compound & symmetry & functional & remark & ΔE$_{mix}$ vs. Pmc21 TaVO$_5$ and Pmc21 NbVO$_5$ [meV per atom] \\
\hline
TaNbV$_2$O$_{10}$ & Pm, no. 6 & PBE & doubtful: the cell and its end members may not have kept one structure & 0.078 \\